Computed values

Sn substituting for Bi in a sheet of MnBi2Te4 (25% Sn) was studied in r2SCAN (remark: doubtful), where its work function equals 4.95 eV.
Within PBEsol, the Si₃C₂Ge(100) surface (Imm2) (4.7 Å film) is found to have a work function of 5.21 eV.
the AlB2-type LuB₂(112̄0) surface (P6/mmm) (11.3 Å film) was studied in r2SCAN, where its work function equals 3.42 eV.
Within WC, the NbW(010) surface (Cmmm) (11.2 Å film) is found to have a work function of 4.70 eV.
The (110) surface of half-Heusler ScAuSn (F-43m) (6.9 Å film) was studied in r2SCAN, where its work function equals 4.38 eV.
the NbC(110) surface (F4̄3m) (6.8 Å film) was studied in LDA, where its work function equals 3.98 eV. In experiments on NbC (Fm-3m), the work function is 3.8 eV.
the RhCo(010) surface (Amm2) (3.7 Å film) was studied in r2SCAN, where its work function equals 4.65 eV.
Within PBE, a (110)-oriented film of MnSb₄ (about 8 Å thick, with Bi for the outermost Sb) is found to have a work function of 4.27 eV.
Within PBE, the (010) surface of VRuO4 (Cmmm) (6.7 Å film) is found to have a work function of 6.17 eV.
Within PBEsol, the (11-20) surface of Ni2AuInBi (P3m1) (6.5 Å film) is found to have a work function of 4.53 eV.
The (010) surface of IrPd2 (Cmmm) (11.6 Å film) was studied in PBE, where its work function equals 5.30 eV.
the NbWSi₄(100) surface (C2/m) (4.0 Å film) was studied in LDA, where its work function equals 4.53 eV.